- ZnLaMg2P3 (P63/mmc): BEEF-vdW elastic tensor component C13 30.40 GPa, elastic tensor component C33 114.5 GPa, elastic tensor component C44 24.67 GPa, Poisson's ratio (Hill) 0.263, longitudinal acoustic velocity (polycrystalline average) 5.567 km s⁻¹, polycrystalline transverse sound velocity 3.156 km s⁻¹
- Ca3BBiO3 (P63/mmc): DFT-PBEsol elastic tensor component C13 27.07 GPa, elastic tensor component C33 99.22 GPa, elastic tensor component C44 34.36 GPa, Poisson's ratio (Hill) 0.228, longitudinal acoustic velocity (polycrystalline average) 5.172 km s⁻¹, polycrystalline transverse sound velocity 3.071 km s⁻¹
- PbBaSe2 (P63/mmc): DFT-PBEsol elastic tensor component C13 34.30 GPa, elastic tensor component C33 81.44 GPa, elastic tensor component C44 32.43 GPa, Poisson's ratio (Hill) 0.287, longitudinal acoustic velocity (polycrystalline average) 3.379 km s⁻¹, polycrystalline transverse sound velocity 1.846 km s⁻¹
- Cu2ZnBr4 (P-42m): HISS elastic tensor component C13 20.78 GPa, elastic tensor component C33 33.81 GPa, elastic tensor component C44 17.92 GPa, Poisson's ratio (Hill) 0.297, longitudinal acoustic velocity (polycrystalline average) 2.871 km s⁻¹, polycrystalline transverse sound velocity 1.542 km s⁻¹
- B2CSe (I-42d): DFT (LDA) elastic tensor component C13 115.1 GPa, elastic tensor component C33 426.9 GPa, elastic tensor component C44 224.2 GPa, Poisson's ratio (Hill) 0.149, longitudinal acoustic velocity (polycrystalline average) 9.729 km s⁻¹, polycrystalline transverse sound velocity 6.249 km s⁻¹
- Ba2AgAs (R-3m): DFT-r2SCAN elastic tensor component C13 15.66 GPa, elastic tensor component C33 26.28 GPa, elastic tensor component C44 15.03 GPa, Poisson's ratio (Hill) 0.264, longitudinal acoustic velocity (polycrystalline average) 2.844 km s⁻¹, polycrystalline transverse sound velocity 1.611 km s⁻¹
- Ag3Ti5 (P-4m2): DFT-PBEsol elastic tensor component C13 78.93 GPa, elastic tensor component C33 234.0 GPa, elastic tensor component C44 41.26 GPa, maximum local spin moment 0.467 μB, Poisson's ratio (Hill) 0.318, longitudinal acoustic velocity (polycrystalline average) 5.276 km s⁻¹
- AsTeCl (P63mc): DFT (LDA) elastic tensor component C13 20.04 GPa, elastic tensor component C33 42.40 GPa, elastic tensor component C44 16.00 GPa, Poisson's ratio (Hill) 0.261
- ZrLa2MgO6 (R3): DFT-PBEsol elastic tensor component C13 56.72 GPa, elastic tensor component C33 122.9 GPa, elastic tensor component C44 69.66 GPa, Poisson's ratio (Hill) 0.249, longitudinal acoustic velocity (polycrystalline average) 5.705 km s⁻¹, polycrystalline transverse sound velocity 3.300 km s⁻¹
- MnFe2Al3 (P4/mmm): DFT-PBEsol elastic tensor component C13 138.1 GPa, elastic tensor component C33 245.8 GPa, elastic tensor component C44 143.6 GPa, maximum local spin moment 2.175 μB, Poisson's ratio (Hill) 0.261, longitudinal acoustic velocity (polycrystalline average) 7.299 km s⁻¹
- MgNi2Al (P4/mmm): AM05 elastic tensor component C13 107.8 GPa, elastic tensor component C33 139.4 GPa, elastic tensor component C44 100.5 GPa, Poisson's ratio (Hill) 0.301, longitudinal acoustic velocity (polycrystalline average) 5.972 km s⁻¹, polycrystalline transverse sound velocity 3.189 km s⁻¹
- Ni2Ir (P-6m2): DFT-PBEsol elastic tensor component C13 180.2 GPa, elastic tensor component C33 388.2 GPa, elastic tensor component C44 79.62 GPa, maximum local spin moment 0.648 μB, Poisson's ratio (Hill) 0.334, longitudinal acoustic velocity (polycrystalline average) 5.287 km s⁻¹
- RhRu (P-6m2): DFT-r2SCAN elastic tensor component C13 190.3 GPa, elastic tensor component C33 593.6 GPa, elastic tensor component C44 111.2 GPa, Poisson's ratio (Hill) 0.295, longitudinal acoustic velocity (polycrystalline average) 6.422 km s⁻¹, polycrystalline transverse sound velocity 3.464 km s⁻¹
- Na2KAs (R3m): DFT-PBEsol elastic tensor component C13 2.46 GPa, elastic tensor component C33 18.74 GPa, elastic tensor component C44 4.65 GPa, Poisson's ratio (Hill) 0.240, longitudinal acoustic velocity (polycrystalline average) 3.504 km s⁻¹, polycrystalline transverse sound velocity 2.049 km s⁻¹
- CoRu3La2 (R-3m): DFT-PBEsol elastic tensor component C13 121.9 GPa, elastic tensor component C33 187.4 GPa, elastic tensor component C44 17.11 GPa, maximum local spin moment 0.886 μB, Poisson's ratio (Hill) 0.449, longitudinal acoustic velocity (polycrystalline average) 4.123 km s⁻¹
- MgCd4S5 (R3m): DFT-PBEsol elastic tensor component C13 42.84 GPa, elastic tensor component C33 95.01 GPa, elastic tensor component C44 15.31 GPa, Poisson's ratio (Hill) 0.367, longitudinal acoustic velocity (polycrystalline average) 4.400 km s⁻¹, polycrystalline transverse sound velocity 2.017 km s⁻¹